With PBE+D3(BJ), we obtain for cubic BiLiMg [F-43m, no. 216] a mean density of states in a window of roughly ±0.2 eV centred on EF of 0.253 states/eV per atom and an average vF of 6.632 10⁵ m/s.

With DFT (PBE), we obtain for the (100) facet of tetragonal Sn5Li2 [P4/mbm, no. 127] (slab thickness = 15.3 Å) a mean density of states in a window of roughly ±0.2 eV centred on EF of 0.445 states/eV per atom.

Calculations on the (110) surface of NiIn4 [Ccce] (10.9 Å film) with DFT (PBEsol) yield a mean density of states in a window of roughly ±0.2 eV centred on EF of 0.543 states/eV per atom.

Calculations on a sheet of TiZrNTe2 [R3m] (1 layer) with DFT (LDA) yield a mean density of states in a window of roughly ±0.2 eV centred on EF of 0.405 states/eV per atom.

With DFT (PBEsol), we obtain for tetragonal MnNaSb [P4/nmm, no. 129] (remark: not the ground state) a mean density of states in a window of roughly ±0.2 eV centred on EF of 0.656 states/eV per atom, a spin polarization near the Fermi level of -19.49 % and a maximum atom-resolved spin moment of 3.469 μB. Measurements on it find an ordered moment of 4.08 μB (PbFCl type, for Mn, extrapolated to 0 K).

Calculations on the (11-20) surface of CoPd [R-3m] (5.4 Å film) with DFT (LDA) yield a mean density of states in a window of roughly ±0.2 eV centred on EF of 1.373 states/eV per atom, a spin polarization near the Fermi level of -80.76 % and a maximum atom-resolved spin moment of 2.042 μB.

With DFT (PBEsol), we obtain for the (110) facet of Heusler SnMnNi2 (slab thickness = 6.3 Å) a mean density of states in a window of roughly ±0.2 eV centred on EF of 0.587 states/eV per atom, a spin polarization near the Fermi level of -17.54 % and a maximum atom-resolved spin moment of 3.774 μB.

Calculations on the (111) facet of L12 Ag3Mg [Pm-3m, no. 221] (slab thickness = 4.7 Å) with WC yield a mean density of states in a window of roughly ±0.2 eV centred on EF of 0.356 states/eV per atom.